τ-manganese aluminum, point defect Nb_Al, x_Nb = 25% / HISS / average DOS within approximately ±0.4 eV of the Fermi level: 0.378 states/eV per atom / spin polarization near the Fermi level: 1.71 % / total spin moment per cell: 13.37 μB / maximum local spin moment: 4.112 μB
intermetallic Pt2AgSn4 [No. 166], point defect Sb_Sn (4-fold site), 1/16 substitution / r²SCAN / average DOS within approximately ±0.4 eV of the Fermi level: 0.347 states/eV per atom
Sc4Ga3Ge [Pmm2], neutral Sc vacancy (next to 6 Ga and 1 Ge), 32-atom cell / r²SCAN / average DOS within approximately ±0.4 eV of the Fermi level: 0.668 states/eV per atom
TaW4MoN6 [P3m1] / vdW-DF2 / average DOS within approximately ±0.4 eV of the Fermi level: 0.669 states/eV per atom